DFT results

amorphous HfO2 with 6.7 OH per nm², Hf atom (in C4H12HfN2; bonded to 2 N, and to 4 O of the surface) of the adsorbed product of the step O-H* + O-Hf(NMe2)3* → (O)2Hf(NMe2)2* + HNMe2 (earlier: Hf(NMe2)4 binds at O-H and loses NMe2 as HNMe2), coverage 0.84 per nm² by PBEsol ΔSCF on r²SCAN+rVV10 geometries (remark: its lab check passed, but had no case like this; one small patch, and a learned potential made the glass; its calibration, in a metal, may not carry over; the product may have lower forms; less sure for a transition metal in a compound) → Hf 4f7/2 core-level binding energy (CLBE, from the surface's pre-adsorption vacuum level, aligned to one measured peak) 19.92 eV
hydroxylated bixbyite In2O3(111), with 3.4 bridging OH per nm², Hf atom (in C12H33HfN4; bonded to 4 N, and to O of the surface) of reacted Hf(NEtMe)4 (turned into C12H33HfN4 (with H from the slab, on O)), coverage 0.56 per nm² by HSE06 ΔSCF on r²SCAN+rVV10 geometries (remark: its lab check passed, but had no case like this; its calibration, in a metal, may not carry over; other products may be lower; less sure for a transition metal in a compound) → Hf 4f7/2 core-level binding energy (CLBE, from the surface's pre-adsorption vacuum level, aligned to one measured peak) 20.39 eV
β-Si3N4 (0001) with surface densities of 6.0 nm⁻² for NH2 and 6.0 nm⁻² for NH, Hf atom (in Cl3H5HfN3Ti; bonded to 3 N, and to 3 N of the surface) of the adsorbed product of the step Hf-N-H* + TiCl4 → Hf-N-TiCl3* + HCl (earlier: HfCl4 binds at N-H and loses Cl as HCl, then NH3 replaces the grafted group's Cl with NH2, releasing HCl (three times)), areal coverage of 0.67 per square nanometer by r²SCAN ΔSCF on r²SCAN+rVV10 geometries (remark: its lab check passed, but had no case like this; its calibration, in a metal, may not carry over; the product may have lower forms; less sure for a transition metal in a compound) → Hf 4f7/2 core-level binding energy (CLBE, from the surface's pre-adsorption vacuum level, aligned to one measured peak) 19.57 eV